Calculated properties

With r²SCAN, we obtain for Fe<sub>4</sub>Ge (space group I4/m) an unscreened Drude plasma energy of 5.42 eV, a smallest eigenvalue of the unscreened plasma frequency tensor of 5.36 eV, a lowest volume plasmon energy E<sub>p</sub> of 17.63 eV, a LSPR quality factor −ε′/ε″ (λ = 633 nm) of 0.09, a solar absorptivity of the opaque material of 39 % and a visible light transmission (VLT) through a 10 nm film of 25 %.
With r2SCAN+U, we obtain for Cu<sub>3</sub>NiF<sub>6</sub> (space group C2/m) a V<sub>zz</sub>(Ni) of -2.60 ×10²¹ V/m², an electric field gradient asymmetry η at the nickel nucleus of 0.04, a magnitude of C<sub>Q</sub>(Ni) of 10.2 MHz and a maximum nickel nuclear quadrupole resonance (NQR) frequency of 5.09 MHz.
With r²SCAN, we obtain for CaZn<sub>3</sub>Al (space group I4mm) a partial DOS of Ca 3d states at E<sub>F</sub> per eV and Ca atom of 0.51, a partial DOS of Zn 3d states at E<sub>F</sub> per eV and Zn atom of 0.010 and a partial DOS of Al 3p states at E<sub>F</sub> per eV and Al atom of 0.60.
Calculations on Fe7Co (space group Im-3m) with r²SCAN yield a real permittivity ε′ at 633 nm of -0.76 and an imaginary part of the dielectric constant at a wavelength of 633 nm of 18.